r²SCAN run on Y2ZrS5 [Pnma, No. 62] finished: Fröhlich polaron constant α of conduction electrons = 1.16, polaronic binding energy of a conduction electron = 46 meV, m*_pol (electron) = 0.98 m₀, Fröhlich electron-phonon coupling parameter for holes = 0.992, hole polaron binding energy = 39 meV, hole polaron effective mass = 0.70 m₀
r²SCAN run on AuV3O9 [C2/c, No. 15] finished: Fröhlich polaron constant α of conduction electrons = 1.63, polaronic binding energy of a conduction electron = 147 meV, m*_pol (electron) = 2.2 m₀, average ħω_LO = 88 meV
r²SCAN run on CsB3H8 [Cmcm] finished: Fröhlich polaron constant α of conduction electrons = 5.59, average ħω_LO = 22 meV
r²SCAN run on NaBa3TaO6 [R-3c, No. 167] finished: Fröhlich polaron constant α of conduction electrons = 3.22, polaronic binding energy of a conduction electron = 202 meV, m*_pol (electron) = 2.1 m₀, Fröhlich electron-phonon coupling parameter for holes = 6.92, average ħω_LO = 60 meV
r²SCAN+rVV10 and r²SCAN run on SiAsSe3 [R-3, No. 148] finished: Fröhlich polaron constant α of conduction electrons = 0.889, polaronic binding energy of a conduction electron = 18 meV, m*_pol (electron) = 0.59 m₀, Fröhlich electron-phonon coupling parameter for holes = 1.31, hole polaron binding energy = 27 meV, average ħω_LO = 20 meV
r²SCAN+rVV10 and r²SCAN run on 1T-PtS2 finished: Fröhlich polaron constant α of conduction electrons = 0.051, polaronic binding energy of a conduction electron = 2.1 meV, m*_pol (electron) = 0.32 m₀, average ħω_LO = 40 meV
r²SCAN+rVV10 and r²SCAN run on MgCdSe2 [Pmc2_1, No. 26] finished: Fröhlich polaron constant α of conduction electrons = 0.616, polaronic binding energy of a conduction electron = 19 meV, m*_pol (electron) = 0.19 m₀, Fröhlich electron-phonon coupling parameter for holes = 1.58, hole polaron binding energy = 49 meV, average ħω_LO = 31 meV
r²SCAN run on ZnSbF5 [P2_1/c, No. 14] finished: Fröhlich polaron constant α of conduction electrons = 4.18, polaronic binding energy of a conduction electron = 222 meV, m*_pol (electron) = 2.3 m₀, Fröhlich electron-phonon coupling parameter for holes = 8.38, average ħω_LO = 50 meV
r²SCAN+rVV10 and r²SCAN run on defect chalcopyrite CdGa2Se4 [I-4] finished: Fröhlich polaron constant α of conduction electrons = 0.465, polaronic binding energy of a conduction electron = 12 meV, m*_pol (electron) = 0.18 m₀, Fröhlich electron-phonon coupling parameter for holes = 0.916, hole polaron binding energy = 24 meV, hole polaron effective mass = 0.84 m₀
r²SCAN run on LiSmO2 [P21/c] finished: Fröhlich polaron constant α of conduction electrons = 3.62, polaronic binding energy of a conduction electron = 263 meV, Fröhlich electron-phonon coupling parameter for holes = 3.63, hole polaron binding energy = 264 meV, average ħω_LO = 69 meV
r²SCAN run on SrGa2O4 [P2_1/c, No. 14] finished: Fröhlich polaron constant α of conduction electrons = 2.45, polaronic binding energy of a conduction electron = 117 meV, m*_pol (electron) = 0.60 m₀, average ħω_LO = 46 meV
r²SCAN run on Ca2MgP2 [Cmc2_1, No. 36] finished: Fröhlich polaron constant α of conduction electrons = 0.938, polaronic binding energy of a conduction electron = 38 meV, m*_pol (electron) = 0.49 m₀, Fröhlich electron-phonon coupling parameter for holes = 1.34, hole polaron binding energy = 54 meV, hole polaron effective mass = 1.2 m₀
r²SCAN+rVV10 and r²SCAN run on MgCdTe2 [Pmn2_1, No. 31] finished: Fröhlich polaron constant α of conduction electrons = 0.476, polaronic binding energy of a conduction electron = 12 meV, m*_pol (electron) = 0.18 m₀, Fröhlich electron-phonon coupling parameter for holes = 0.963, hole polaron binding energy = 25 meV, average ħω_LO = 25 meV
r²SCAN run on AgCuAl2S4 [I-42m] finished: Fröhlich polaron constant α of conduction electrons = 0.404, polaronic binding energy of a conduction electron = 21 meV, m*_pol (electron) = 0.27 m₀, Fröhlich electron-phonon coupling parameter for holes = 0.869, hole polaron binding energy = 44 meV, hole polaron effective mass = 1.5 m₀
r²SCAN run on CsLiCrO4 [P2_1/c, No. 14] finished: Fröhlich polaron constant α of conduction electrons = 15.6, Fröhlich electron-phonon coupling parameter for holes = 17.7, average ħω_LO = 27 meV
r²SCAN run on luzonite-type InGa3P4 finished: Fröhlich polaron constant α of conduction electrons = 0.143, polaronic binding energy of a conduction electron = 6.6 meV, m*_pol (electron) = 0.17 m₀, Fröhlich electron-phonon coupling parameter for holes = 0.251, hole polaron binding energy = 12 meV, hole polaron effective mass = 0.52 m₀